Within DFT (LDA), MgPbSSe (space group P-6m2, hexagonal) ((0001) in-plane biaxial strain of +1.6%, no out-of-plane cell relaxation) is found to have an energy relative to the unstrained cell of 4.396 meV/atom and a mean in-plane stress, positive in tension of 2.102 GPa.
Within RPA@PBEsol, NbIr2Al (space group Fm-3m, cubic) (remark: doubtful: it includes the strain energy of another functional's geometry) is found to have an energy of formation of -0.53 eV per atom.